First-principles data

Within SevenNet-l3i5 (machine-learned potential), Sr2SiGeO6 [P4/mmm, tetragonal] (1 + 1 superlattice) is found to have an isotropic shear modulus μ (Hill approximation) of 115.5 GPa, a VRH Young's modulus of 285.9 GPa, a Poisson's ratio (Hill) of 0.238, a longitudinal sound speed in the polycrystalline material of 7.654 km/s, a polycrystalline transverse sound velocity of 4.488 km/s and an elastic Debye temperature θD of 670.7 K.

InGaP2 [P3m1, trigonal] (2 + 2 superlattice) was studied in GFN1-xTB (tight binding), where its isotropic shear modulus μ (Hill approximation) equals 32.07 GPa, its VRH Young's modulus equals 83.62 GPa, its Poisson's ratio (Hill) equals 0.304, its hardness (Vickers, empirical estimate) equals 4.843 GPa, its longitudinal sound speed in the polycrystalline material equals 5.180 km/s and its polycrystalline transverse sound velocity equals 2.751 km/s.

Y2ZnMg [P4/mmm, tetragonal] was studied in PET-OMAD-S (machine-learned potential), where its isotropic shear modulus μ (Hill approximation) equals 26.39 GPa, its VRH Young's modulus equals 67.14 GPa, its C11 equals 70.93 GPa, its C12 equals 39.89 GPa, its C13 equals 40.66 GPa and its C33 equals 59.12 GPa.

Within PET-OMat-S (machine-learned potential), TiSnS4 [P-4m2, tetragonal] (2 + 2 superlattice) is found to have an isotropic shear modulus μ (Hill approximation) of 25.30 GPa, a VRH Young's modulus of 62.78 GPa, a Poisson's ratio (Hill) of 0.241, a longitudinal sound speed in the polycrystalline material of 4.503 km/s, a polycrystalline transverse sound velocity of 2.631 km/s and an elastic Debye temperature θD of 308.5 K.

Within MACE-MPA-0 (machine-learned potential), RhAl2Cu2 [P4/m, tetragonal] (1 + 1 superlattice) (remark: doubtful: it relaxed to a cell whose proportions differ from the given one's by over 8%) is found to have an isotropic shear modulus μ (Hill approximation) of 51.28 GPa, a VRH Young's modulus of 138.4 GPa, a Poisson's ratio (Hill) of 0.349, a longitudinal sound speed in the polycrystalline material of 5.537 km/s, a polycrystalline transverse sound velocity of 2.666 km/s and an elastic Debye temperature θD of 378.8 K.

Within MACE-MPA-0 (machine-learned potential), BeHgGe2As4 [I-4] is found to have an isotropic shear modulus μ (Hill approximation) of 24.00 GPa, a VRH Young's modulus of 63.76 GPa, a C11 of 82.67 GPa, a C12 of 51.32 GPa, a C13 of 50.54 GPa and a C33 of 85.94 GPa.

W2Pt2AlCu [P21/m] (2 + 2 superlattice) was studied in MACE-MPA-0 (machine-learned potential), where its isotropic shear modulus μ (Hill approximation) equals 64.11 GPa, its VRH Young's modulus equals 173.7 GPa, its Poisson's ratio (Hill) equals 0.354, its longitudinal sound speed in the polycrystalline material equals 4.250 km/s, its polycrystalline transverse sound velocity equals 2.020 km/s and its elastic Debye temperature θD equals 274.7 K.

Within PET-MAD-S 1.6 (machine-learned potential), Zr2CN [Pmmn, orthorhombic] (2 + 2 superlattice) is found to have an isotropic shear modulus μ (Hill approximation) of 158.2 GPa, a VRH Young's modulus of 381.9 GPa, a Poisson's ratio (Hill) of 0.207, a longitudinal sound speed in the polycrystalline material of 7.898 km/s, a polycrystalline transverse sound velocity of 4.802 km/s and an elastic Debye temperature θD of 678.5 K.

wurtzite HgTe [P63mc] was studied in Stillinger-Weber (force field), where its isotropic shear modulus μ (Hill approximation) equals 14.44 GPa, its VRH Young's modulus equals 38.89 GPa, its C11 equals 62.67 GPa, its C12 equals 33.64 GPa, its C13 equals 30.61 GPa and its C33 equals 65.70 GPa. When HgTe (F-43m) is measured, the shear modulus is 14.6 GPa (290 K, Hill average from single-crystal stiffnesses) and the Young's modulus is 39.4 GPa (290 K, Hill average from single-crystal stiffnesses).

Within rev-vdW-DF2, silicon diselenide [Ibam, orthorhombic] is found to have an isotropic shear modulus μ (Hill approximation) of 6.27 GPa, a VRH Young's modulus of 16.55 GPa and a Poisson's ratio (Hill) of 0.319.

Within EAM (force field), Ta2Mo3W3 [Pmmm, orthorhombic] (1 + 1 superlattice) is found to have an isotropic shear modulus μ (Hill approximation) of 117.1 GPa, a VRH Young's modulus of 304.8 GPa, a Poisson's ratio (Hill) of 0.301, a longitudinal sound speed in the polycrystalline material of 5.188 km/s, a polycrystalline transverse sound velocity of 2.767 km/s and an elastic Debye temperature θD of 363.0 K.

Within MACE-MPA-0 (machine-learned potential), TiNi2Si2 [I4/mmm, tetragonal] is found to have an isotropic shear modulus μ (Hill approximation) of 80.40 GPa, a VRH Young's modulus of 207.7 GPa, a C11 of 230.8 GPa, a C12 of 122.6 GPa, a C13 of 126.4 GPa and a C33 of 293.0 GPa.

Cu2AlGaTe4 [Pc, monoclinic] (2 + 2 superlattice) was studied in PET-MAD-S 1.6 (machine-learned potential), where its isotropic shear modulus μ (Hill approximation) equals 23.25 GPa, its VRH Young's modulus equals 60.66 GPa, its Poisson's ratio (Hill) equals 0.304, its longitudinal sound speed in the polycrystalline material equals 3.857 km/s, its polycrystalline transverse sound velocity equals 2.046 km/s and its elastic Debye temperature θD equals 225.7 K.

KNaCu2Se2 [P-3m1, trigonal] was studied in optB88-vdW, where its isotropic shear modulus μ (Hill approximation) equals 23.38 GPa, its VRH Young's modulus equals 58.96 GPa, its C11 equals 107.5 GPa, its C12 equals 43.28 GPa, its C13 equals 18.44 GPa and its C33 equals 43.14 GPa.

Within EAM (force field), Pt4CoNi [P4/nmm, tetragonal] (2 + 2 superlattice) is found to have an isotropic shear modulus μ (Hill approximation) of 68.34 GPa, a VRH Young's modulus of 187.5 GPa, a Poisson's ratio (Hill) of 0.372, a longitudinal sound speed in the polycrystalline material of 4.270 km/s, a polycrystalline transverse sound velocity of 1.928 km/s and an elastic Debye temperature θD of 271.7 K.

BaAgSb [P63/mmc, hexagonal] was studied in PET-OMat-S (machine-learned potential), where its isotropic shear modulus μ (Hill approximation) equals 23.52 GPa, its VRH Young's modulus equals 58.24 GPa, its C11 equals 86.12 GPa, its C12 equals 27.85 GPa, its C13 equals 20.29 GPa and its C33 equals 44.30 GPa.